| Crystal | Symmetry | Method | Theoretical band gap [eV] | measured |
|---|---|---|---|---|
| trigonal YAlTeO₆ | P3̄1c | G0W0 with spin-orbit coupling | 6.60 | - |
| tetragonal K₂BaSnTe₄ | I4̄2m | an optimally tuned hybrid with spin-orbit coupling | 1.96 | - |
| Bi2Ge2S5 | P-3m1 | HSE06 | 1.00 | - |
| orthorhombic Al₈GeO₁₄ | Pmc2₁ | r²SCAN | 2.69 | - |
| antifluorite Mg₂Si | - | HSE06 | 0.56 | band gap = 0.77 eV (antifluorite, 0 K, indirect) |
| cubic Tl₃VS₄ | I4̄3m | DD-RSH-CAM with spin-orbit coupling | 2.91 | band gap = 1.76 eV (cubic, photoconductivity) |
| CdSnGeAsP | Pm | HSE06 | 0.00 | - |
| tetragonal gamma-LiAlO₂ | - | HSE06 | 6.55 | - |